Calculated properties

Compound  System  Method  Remark  Result
pristine GaAs(110)  Cl atom (bonded to Cl, and to Ga of the surface) of intact adsorbed Cl2, coverage 0.74 × 10¹⁴ cm⁻²  r2SCAN ΔSCF on r2SCAN+rVV10 geometries  not checked against measurements; at best metastable, as a reacted form is lower; less sure, as electrons probably drifted into a level that the hole pulls down  core-level Cl 2p3/2 binding-energy shift (relative to Cl bonded to Cl in gaseous Cl2) -4.07 eV; final-state (screening) part of the Cl 2p3/2 shift (relative to Cl bonded to Cl in gaseous Cl2) -3.94 eV
O-precovered Ru(0001) (0.25 ML, hcp sites, 2×2)  Cl atom (bonded to Ta, and to Ru of the surface; one of 2 alike) of intact adsorbed TaCl5, coverage 0.99 × 10¹⁴ cm⁻²  r2SCAN ΔSCF on r2SCAN+rVV10 geometries  not checked against measurements  core-level Cl 2p3/2 binding-energy shift (relative to Cl bonded to Ta in gaseous TaCl5, a mean over 5 such atoms, after adding the adsorbate-free surface's work function) -1.96 eV; initial-state part of the Cl 2p3/2 shift (relative to Cl bonded to Ta in gaseous TaCl5, a mean over 5 such atoms, after adding the adsorbate-free surface's work function) 0.36 eV; final-state (screening) part of the Cl 2p3/2 shift (relative to Cl bonded to Ta in gaseous TaCl5, a mean over 5 such atoms, after adding the adsorbate-free surface's work function) -2.32 eV
wurtzite ZnO(10-10) face after fluorination to 11.9 F atoms per nm²  Cl atom (bonded to Mo, and to 2 Zn of the surface) of intact adsorbed MoO2Cl2, coverage 0.75 × 10¹⁴ cm⁻²  HSE06 ΔSCF on r2SCAN+rVV10 geometries  not checked against measurements; the surface is metastable, as it has a lower form; partly dissociated, with a bond stretched by over 18%; at best metastable, as a reacted form is lower; a bond of the surface opens  core-level Cl 2p3/2 binding-energy shift (relative to Cl bonded to Mo in gaseous MoO2Cl2) -1.29 eV
bare (111)-oriented rhodium surface  Cl atom (bonded to 3 Rh of the surface; one of 2 alike) of the adsorbed product of the step WCl4* → WCl3* + Cl* (earlier: WCl5 dissociates at its bond to Cl), coverage 1.01 × 10¹⁴ cm⁻²  r2SCAN ΔSCF on r2SCAN+rVV10 geometries  not checked against measurements; the product may have lower forms  core-level Cl 2p3/2 binding-energy shift (relative to Cl bonded to H in gaseous HCl, after adding the adsorbate-free surface's work function) -3.72 eV; initial-state part of the Cl 2p3/2 shift (relative to Cl bonded to H in gaseous HCl, after adding the adsorbate-free surface's work function) 0.95 eV; final-state (screening) part of the Cl 2p3/2 shift (relative to Cl bonded to H in gaseous HCl, after adding the adsorbate-free surface's work function) -4.67 eV